According to DFT (r2SCAN), neutral interstitial In in Mg14InBi [P-6m2, #187] (48-atom cell, from the pure elements) (remark: doubtful) has a formation energy of 1.73 eV.

At the DFT (PBEsol) level, a neutral Ti interstitial in Ti3InS6 [R-3] (40-atom cell, from the pure elements) shows a formation energy of -1.05 eV.

At the rev-vdW-DF2 level, a neutral Ag interstitial in BaAg12 [C2/m] (26-atom cell, Ba-rich) (remark: doubtful: it includes the strain energy of another functional's geometry) shows a formation energy of 1.25 eV.

At the rMS-RPBEl level, a neutral Al vacancy defect (site 3 of 3) in Al5N4P [I-4m2, #119] (50-atom cell, from the pure elements) (remark: doubtful: it includes the strain energy of another functional's geometry) shows a formation energy of 5.51 eV.